DFT results

According to optB86b-vdW, Heusler LiAg2Sn has a computed energy gap of 0.00 eV.